DFT results

Calculations on an arsenic dopant on an oxygen site in m-hafnium oxide (on the 4e site with 3 Hf + 1 O neighbours at a mean 2.19 Å) with HSE06 yield a nearest-neighbour As–O distance, charge state +7 of 1.74 Å and a distance of the As atom from the lattice site, charge +7 of 2.57 Å.